Simulation summary

AuI [Cmme], Te substituting for I, 1 in 16 / HSE06+D3(BJ) (remark: doubtful: it includes the strain energy of another functional's geometry) / substitution energy 1.3 eV